Calculated properties

* As1 In2 Sb1 (space group P4/nmm), (100) slab, thickness t = 8.5 Å: r2SCAN (remark: doubtful: it includes the strain energy of another functional's geometry) specific surface energy 0.35 J m-2
* Co1 Ir9 Ti2 (space group P4/mmm), point defect Ru_Ir (site 1 of 4), 1-in-36 replacement: MACE-MPA-0 (machine-learned potential) (remark: not the ground state) ΔE_sub 0.22 eV
* Pt3 Te8 (space group R-3), neutral point defect H_i, supercell size: 33 atoms, chemical potential limit: Te-rich: SCAN+rVV10 (remark: doubtful: it includes the strain energy of another functional's geometry) formation enthalpy 0.46 eV
* Cu1 La2 Si1 (space group R3m): LDA density of electronic states g(E) within roughly 0.2 eV on either side of the Fermi level 0.824 states/eV per atom, mean magnitude of the group velocity on the Fermi surface 3.100 10⁵ m/s